a-SiO2 (4.1 OH/nm²), band of the Si-O stretch of OH bonded to Si (the higher in wavenumber of 2 such; 2 modes per cell) at the reacting site before the step O-H* + O-Hf(C5H5)(NMe2)2* → (O)2Hf(C5H5)(NMe2)* + HNMe2 (earlier: HfCp(NMe2)3 binds at O-H and loses NMe2 as HNMe2), 1.5 nm² cell
functional: rev-vdW-DF2
remark: not checked against measurements; one small patch, and a learned potential made the glass
out-of-plane IR intensity per cell: 300 km/mol

beta-PbF2 (111), reaction Pb* + 2 F* + NH3(g) → Pb vacancy + PbF2(NH3)(g) at a top Pb atom (originally bonded to 7 F), 1.35 nm² cell
functional: ωB97M-V//r²SCAN+rVV10
remark: not checked against measurements; the vacancy's form may be peculiar to r2SCAN+rVV10
overall ΔE per removed atom: 1.97 eV

HfO2:La (Pca2₁, 12.5% cation-site substitution, 3.12% of O sites vacant for charge balance), (001) film at -2% biaxial strain, one quasi-random Hf28La4O62 cell, lowest unconstrained path found for polarization reversal in 32 formula units
functional: HSE06 on r²SCAN+rVV10 geometries
remark: the polar phase is strongly distorted
calculated E_gap (at the transition state): 5.4 eV

(111) face of bare nickel, ordered monolayer of the carboxylic acid C13H10O2 (R-COOH → RCOO* + ½ H2, R = biphenyl-4-yl), 4.81 molecules per nm², 2 per cell
functional: rev-vdW-DF2
remark: not checked against measurements
energy change per molecule on reaction of the gas with the uncoated surface (negative if energy is released): -1.52 eV
area-normalized reaction energy with respect to the uncoated substrate and the vapor (negative values favorable): -7.3 eV/nm²
bare-substrate work function: 5.36 eV

the reaction O2* → 2 O* on Rh(211) precovered with 2.8 CH2CHCH2 per nm², 1.07 nm² cell
functional: harmonic transition-state theory on r²SCAN+rVV10//rev-vdW-DF2
remark: the same calculation in rev-vdW-DF2 missed its lab check on clean surfaces' barriers; the slab's lower magnetic state isn't used
log10 of the rate constant of the forward reaction in s⁻¹ at 200 °C: 9.6
log10 of the rate constant of the forward reaction in s⁻¹ at 300 °C: 10.2
log10 of the rate constant of the forward reaction in s⁻¹ at 400 °C: 10.7

diamond cubic Si in Fd-3m, Au on Si's site next to S on Si's site, charge 0, spin 1/2, about Cs symmetry, nucleus: Si with 3 Si at 2.32 to 2.34 Å and 1 Au at 2.35 Å, 2.35 Å from the atom with the most spin
functional: DD-PBE0 on HSE06 geometries
spin density integrated over the atom's Voronoi cell: 0.014 electrons

bare, unpassivated (-111) surface of the monoclinic polymorph of ZrO2, C atom (bonded to 2 H, C and Ga; C-C 1.53 Å, C-Ga 1.99 Å) of intact adsorbed GaEt3, coverage 0.75 per nm²
functional: r²SCAN ΔSCF on r²SCAN+rVV10 geometries
remark: its lab check passed, but had no case like this
C 1s binding energy (referenced to the vacuum level of the adsorbate-free surface, calibrated to one measured line): 288.21 eV

Ge at the coincidence interface of Ru(0001) with O-terminated α-quartz SiO2(0001), one solute atom per 0.82 nm², matched at 13:4 surface cells, rotated by 13.9°, SiO2 strained by -0.9% and -0.9%
functional: DFT-PBEsol
remark: not checked against measurements; an idealized interface, with no sites tried inside the SiO2
minimum segregation energy over all sites, relative to a substitutional site in bulk Ru (negative if bound): -1.19 eV

ZrSiO4 in No. 141, F at the O position next to H at an interstitial site (F(O)–H(i)), charge +1, spin 1/2, about C1 symmetry, nucleus: H with 1 O at 0.99 Å, part of the defect, 2.83 Å from the atom with the most spin
functional: PBEsol on HSE06 geometries
remark: this charge is never the stable one
A_iso(¹H): 7.47 MHz
electron–nuclear dipolar coupling A_dip of ¹H (A∥ = A_iso + 2A_dip): 1.85 MHz
spin density integrated over the atom's Voronoi cell: 0.006 electrons

gas-phase ion-pair dissociation e⁻ + FeCl2(CO)2 → FeCl(CO)2⁺ + Cl⁻ + e⁻
functional: CCSD(T)//ωB97X-D3(BJ)
remark: not checked against measurements
thermochemical threshold at 0 K: 7.67 eV

o-HfO2 in No. 29, Si at the Hf position next to an O self-interstitial (Si(Hf)–O(i)), charge +1, C1 symmetry, atom: the defect's Si, with 6 O as neighbours
functional: DFT-r2SCAN
Einstein frequency along the stiffest axis (all other atoms fixed): 590 1/cm
Einstein wavenumber along the intermediate principal axis (all other atoms fixed): 477 1/cm
single-atom vibrational frequency in the softest direction with all other atoms frozen: 421 1/cm

W in No. 223, bound vacancy–helium pair, the lowest of the inequivalent W sites, He next to 14 W, including the vacancy's formation, He taken from He gas
functional: PBEsol on rescaled r²SCAN geometries
remark: not checked against measurements
solution energy without ZPE correction: 5.47 eV
energy of dissolution (r2SCAN ZPVE included): 5.55 eV

reaction AlH(N(CH3)3)* → AlH* + N(CH3)3* on Al/Cu-terminated θ-CuAl2(101)
functional: harmonic transition-state theory on r²SCAN+rVV10//rev-vdW-DF2
remark: the same calculation in rev-vdW-DF2 missed its lab check on barriers
log10 of the rate constant of the forward reaction in s⁻¹ at 200 °C: 4.4
log10 of the rate constant of the forward reaction in s⁻¹ at 300 °C: 6.1
log10 of the rate constant of the forward reaction in s⁻¹ at 400 °C: 7.2
300 °C reverse rate constant per site at unit coverages, log10(k/s⁻¹): 6.5

rutile GeO2 in P42/mnm, Sr on Ge's site
functional: r²SCAN with HSE06 band edges + a polaron self-interaction correction
ZPL of the conduction-band-to-defect transition (initial charge state -1): 2.16 eV
Franck–Condon shift for electron capture at charge -1: 1.37 eV
⟨ħω⟩ (e⁻ capture, initial q = -1): 69 meV
Huang–Rhys factor S (lower bound, electron capture, q = -1): 20.0
classical electron capture barrier ΔEb (initial charge -1): 0.11 eV
FWHM at room temperature of the luminescence from electron capture by a centre of charge -1: 0.78 eV

P63mc ZnO containing 1.2×10²¹ cm⁻³ of Pb_Zn substitutional defects (2.78% of Zn sites), periodic array of neutral dopants, at the undoped r2SCAN lattice, no spin-orbit coupling
functional: HSE06 on r²SCAN geometries
remark: not checked against measurements; one dopant per cell can't show mixed charge states
number of delocalized host-band carriers per dopant atom: 0.00

SiH2I2* dissociation to SiH2I* + I* on the (111) face of Si-terminated C54 TiSi2 carrying 5.9 I per nm², 1.36 nm² cell
functional: harmonic transition-state theory on optB88-vdW//rev-vdW-DF2
remark: the same calculation in rev-vdW-DF2 missed its lab check on clean surfaces' barriers; the layer has a lower arrangement that the search missed; the surface itself rearranges
log10 of the rate constant of the forward reaction in s⁻¹ at 200 °C: -3.8
log10 of the rate constant of the forward reaction in s⁻¹ at 300 °C: -1.1
log10 of the rate constant of the forward reaction in s⁻¹ at 400 °C: 0.9
log10 of the reactive sticking coefficient at 300 °C, neglecting site blocking by the layer: -12.5

transition state of the gas-phase abstraction MoH2(EtCp)2 + H → MoH2(cyclo[C(CH2CH2)CHCHCHCH])(EtCp) + H2, doublet path
functional: ωB97X-D3(BJ)
modulus of the imaginary frequency ω‡: 1379 1/cm
Hirshfeld charge of the first reactant fragment: 0.04 e
α minus β electron population on the first reactant's atoms: 0.62

hexagonal MoSi2(10-11), Si termination, with F in a subsurface interstitial site, 1.4 F atoms/nm², most stable site up to 2.15 Å deep
functional: rev-vdW-DF2
vertical position of F above the clean surface's outermost atoms: -2.16 angstrom
d_min(F–Si): 1.80 angstrom
d_min(F–Mo): 2.09 angstrom
q_Bader(F): -0.95 e

amorphous indium-gallium oxide (1:1 In:Ga), In atom (bonded to 6 O; 2.65 Å from the defect) at interstitial H (charge +1; as a hydroxyl; nearest metals Ga at 2.5 Å, In at 2.7 Å, In at 2.7 Å, Ga at 2.8 Å and In at 3.1 Å)
functional: LAK on r²SCAN geometries
remark: such values missed their lab check, which had only other elements; a learned potential made the glass
C_Q(¹¹⁵In): 199 MHz

wurtzite GaN in No. 186, Ca at the Ga position next to F at an interstitial site (Ca(Ga)–F(i)), charge -2, Cs symmetry, local vibrational mode: the 2nd highest of 8 found about its light atoms, mostly of atoms other than the defect's F
functional: RPBE at r²SCAN's lattice
remark: further local modes may be missing
wave number within the harmonic approximation: 785 1/cm

loss of one H atom from adsorbed Ir(CH2CHCH2)(CO)3 to the Ir(211) surface, leaving Ir(CH2CCH2)(CO)3* and H*, at a CH2CHCH2 precoverage of 2.2 per nm², 1.82 nm² cell
functional: rev-vdW-DF2
C–H distance in the transition state, breaking bond: 1.49 angstrom
rigid-slab imaginary frequency at the first-order saddle point, given as a positive number: 684 1/cm
q_Bader(ads) at the TS: -0.86 e
ZPE(TS) − ZPE(reactant state): -0.13 eV

zinc-blende ZnS, Au at the Zn position (AuZn)
functional: DD-RSH-CAM
remark: this method missed its lab check
upper limit of the stable charge-state range: 1 e
minimum stable charge q_min: -1 e

the aqueous cleavage of the Si-N bond of Si(OH)F2-NHSiH3 (a cluster model of silicon nitride) by H2PO4⁻, 3 further explicit waters, etchant at 1 mol/L, associative path
functional: ωB97M-V/C-PCM//B3LYP-D4
remark: this method missed its lab check
relative Gibbs energy of the post-reaction complex (25 °C, separated reactants as zero): -21.8 kJ mol⁻¹

amorphous indium-zinc oxide (5:1 In:Zn), In atom (bonded to 5 O; 3.82 Å from the defect) at an O vacancy (charge +2; the missing O was bonded to 1 In and 2 Zn; nearest metals Zn at 2.0 Å, Zn at 2.1 Å, In at 2.3 Å, Zn at 3.2 Å and In at 3.6 Å)
functional: DFT-r2SCAN
remark: such values missed their lab check, which had only other elements; a learned potential made the glass
C_Q(¹¹⁵In): -177 MHz
quadrupolar asymmetry: 0.59

reactant complex of the gas-phase ligand exchange Ru(C2H5)Cp(CO)2 + Al(CH3)3 → Ru(C2H5)(CH3)(CO)2 + Al(CH3)2Cp, singlet
functional: r²SCAN-D4//ωB97X-D3(BJ)
remark: not checked against measurements
relative enthalpy ΔH at 298 K (isolated reactants taken as zero): -27.4 kJ mol⁻¹

gaseous TiCp(NH2)3, name: triamido(cyclopentadienyl)titanium
functional: binary-encounter-Bethe (BEB) theory on G0W0 levels//ωB97X-D3(BJ)
remark: not checked against measurements
maximum total ionisation cross section by electron impact: 25.7 Å²
position of the maximum in the electron ionisation cross-section: 73 eV

SiH3CH3* on Si-terminated NiSi2(111) precovered by CH3* at 5.2 nm⁻², 1.15 nm² cell
functional: rev-vdW-DF2
r(C–H) within the adsorbate: 1.10 angstrom
r(C–Si) within the adsorbate: 1.88 angstrom
longest silicon-hydrogen bond length in the adsorbate: 1.50 angstrom

zinc-blende GaP in No. 216, Sb at the Ga position (SbGa), charge -1, spin 1/2, about C3v symmetry, nucleus: P with 3 Ga at 2.32 to 2.35 Å and 1 Sb at 2.59 Å, 2.59 Å from the atom with the most spin, mean of 3 alike
functional: r²SCAN on HSE06 geometries
spin density integrated over the atom's Voronoi cell: 0.057 electrons

gas-phase ligand exchange In(CH3)3 + Si(CH3)3(N(CH3)2) → In(N(CH3)2)(CH3)2 + Si(CH3)4
functional: ωB97M-V//ωB97X-D3(BJ)
remark: not checked against measurements
enthalpy of the singlet transition state relative to the separated reactants at 298 K: 114.4 kJ mol⁻¹

the reaction RuCl4* + Si* → RuCl3* + SiCl* on Ru/Si-terminated CsCl-type RuSi(110) precovered with 14.4 Si per nm², 0.97 nm² cell
functional: harmonic transition-state theory on rev-vdW-DF2
remark: this method missed its lab check on clean surfaces' barriers; the surface itself rearranges; the layer rearranges into a higher form than its reference, and a lower one may exist; an adsorbed state may be short-lived; only an estimate, as no saddle converged
300 °C reverse rate constant per site at unit coverages, log10(k/s⁻¹): -26.4

zinc-blende ZnTe, C at the Te position (CTe), charge -2, no free-carrier scattering, 1e20 defects/cm³
functional: HSE06 (partly with r²SCAN force constants) + T-matrix and Boltzmann transport
remark: the same calculation in r2SCAN missed its lab check on dopants that give free carriers; the defect's scattering is probably a little low
mode-averaged phonon-defect scattering rate at 0.5 THz with only the interatomic force constants (IFCs) perturbed: 0.11 ns⁻¹
mode-averaged phonon-defect scattering rate at 1 THz with only the interatomic force constants (IFCs) perturbed: 2.5 ns⁻¹
mode-averaged phonon-defect scattering rate at 1.5 THz with only the interatomic force constants (IFCs) perturbed: 38 ns⁻¹
mode-averaged phonon-defect scattering rate at 2 THz with only the interatomic force constants (IFCs) perturbed: 95 ns⁻¹

Hf in P63/mmc, in shear on (0001) along [1-100], other stresses relaxed
functional: DFT-r2SCAN
true shear stress at a shear strain of 15.4%: 6.56 GPa
true shear stress at a shear strain of 17.5%: 6.33 GPa
true shear stress at a shear strain of 21%: -0.72 GPa